Calculated properties

- TbBiTe3 (#160): the RPA on parting layers (on PBEsol's orbitals, with r²SCAN+D4's spacing and relaxation) exfoliation energy by the RPA 18.7 meV/Å²
- ErPSe4 (#2): the RPA on parting layers (on PBEsol's orbitals, with r²SCAN+D4's spacing and relaxation) exfoliation energy by the RPA 13.1 meV/Å²